First-principles data

- Pt(001)/P4mm-PbTiO3(001)/Pt(001) junction in short circuit, 17 cation planes thick, ending in PbO, at -2% biaxial strain, fcc Pt strained to fit the film, abrupt single-domain model, at the interface that the polarization points away from: r2SCAN+rVV10 (remark: not checked against measurements) areal density of O(film)–Pt(electrode) contacts 6.9 per nm², minimum O(film)–Pt(electrode) interatomic distance d_min 1.97 angstrom, average O(film)–Pt(electrode) contact distance 1.97 angstrom, areal density of Pb(film)–Pt(electrode) contacts 6.9 per nm², minimum Pb(film)–Pt(electrode) interatomic distance d_min 2.81 angstrom, average Pb(film)–Pt(electrode) contact distance 2.81 angstrom
- a shorted capacitor of tetragonal (P4mm) BaTiO3 (001) between Pt(001) electrodes, 21 cation planes thick, ending in TiO2, fcc Pt strained to fit the film, abrupt single-domain model, at the interface that the polarization points toward: r2SCAN+rVV10 (remark: not checked against measurements) areal density of O(film)–Pt(electrode) contacts 12.7 per nm², minimum O(film)–Pt(electrode) interatomic distance d_min 2.14 angstrom, average O(film)–Pt(electrode) contact distance 2.14 angstrom, areal density of Ti(film)–Pt(electrode) contacts 25.4 per nm², minimum Ti(film)–Pt(electrode) interatomic distance d_min 2.82 angstrom, average Ti(film)–Pt(electrode) contact distance 2.82 angstrom